{"compound": "TiC", "space_group": "Fm3̄m, cubic", "system": "Oᵢ defect, O takes a site of C and pushes that atom out, under 1 bar each of H2O and H2, if no compound forms", "method": "r²SCAN+rVV10 on rescaled r²SCAN geometries", "remark": "not checked against measurements", "log₁₀ ceq (dissolved O atoms per host atom, T = 100 °C)": -16.0, "log₁₀ ceq (dissolved O atoms per host atom, T = 400 °C)": -9.5, "log₁₀ ceq (dissolved O atoms per host atom, T = 800 °C)": -6.3}